DFT results

* Ga4Se3STe2 [Cm]: r2SCAN Se–neighbour distance averaged over the 3 closest atoms 2.456 Å, S–neighbour distance averaged over the 3 closest atoms 2.337 Å
* ReCoSr2O6 [#14]: SCAN+rVV10 (remark: not the ground state; doubtful) largest local spin magnetic moment μ_spin 2.440 μ_B
* K2RbH2F [#139], neutral F vacancy, 30-atom supercell, elemental reference states: SevenNet-l3i5 (machine-learned potential) E_f 5.20 eV
* CuLaMg [#189], neutral La vacancy, 27 atoms per supercell: N12 electronic density of states near the Fermi level (within about 0.4 eV) 0.959 states/eV per atom